Calculated properties

We ran ωB97M-V//ωB97X-D3(BJ) on gaseous CoH(iPr-amd) (name: (N,N'-diisopropylacetamidinato)hydridocobalt) (remark: not a one-electron transition, so may not be a spectrum's first strong band) and found that its Co 3d contribution to the orbital from which the electron is removed in vertical ionisation is 93 % and its RMS radius of the vertically ionized orbital is 0.9 angstrom.